r2SCAN run on AlV₂C (#194), vacancy-mediated ruthenium diffusion, on the Al sublattice, in a pair with one Al vacancy (remark: this method missed its lab check) finished: extrinsic diffusion activation energy (fixed vacancy concentration) = 1.17 eV